Calculated properties

At the r2SCAN on r2SCAN+rVV10 geometries level, a surface Zr atom (bonded to 6 O, and to N of the adsorbate; 1.5 Å below the adsorbate-free surface's top heavy atom; one of 2 alike) beside the adsorbed product of the step O-H* + Zr(NMe2)4 → O-Zr(NMe2)3* + HNMe2 on hydroxylated monoclinic ZrO2(-111) surface (4.5 bridging OH/nm²) (coverage = 0.75/nm2) (remark: the product may have lower forms) shows a Bader charge of Zr (ground state) of 2.65 e, a Bader charge of Zr (with the core hole, counting its charge) of 2.68 e and a range of the initial-state Zr 3d5/2 shifts over the like atoms (highest less lowest) of 0.24 eV.